Simulation summary

optB88-vdW//rev-vdW-DF2 run on CH3CH2CH adsorbed on Rh(211) (remark: the same calculation in rev-vdW-DF2 missed its lab check) finished: formation energy w.r.t. CH₄(g) + H₂(g) = 1.44 eV
r²SCAN run on interstitial O in amorphous InGaZnO4 of low density (5.53 g/cm³), at a site where it rests at charge 0 as a peroxide ion, with O bonded to Zn at 1.96 Å, In at 2.13 Å, and O bonded to In at 2.18 Å, In at 2.24 Å, In at 2.33 Å, Fermi level at the conduction band minimum, against ½O2 (remark: a learned potential made the glass; not checked against measurements, and a related check on crystals missed; one site in one model; includes a lasting rearrangement of the glass) finished: E^f (q = -2) = -0.87 eV